First-principles data

crystal	space group	system	functional	result
LaAgCu	-	(110) film, about 8 Å thick (on the ordered crystal's own axes), with Sc for the outermost La	HISS	work function Φ 3.00 eV
B19 MoRh	Pmma	(001) face, 9.6 Å film	HISS	work function Φ 4.79 eV
HfCrS₂Te₂	P2/m	-	DFT (LDA)	computed band gap 0.00 eV
Y₂Cu₂Te	P6̄m2	substitutional manganese impurity at the copper site (site 2 of 2), 12.5% Mn	DFT (PBEsol)	mean density of states in a window of roughly ±0.4 eV centred on EF 0.713 states/eV per atom; spin polarization near EF -15.17 %; highest spin magnetic moment among all atomic sites 2.729 μ_B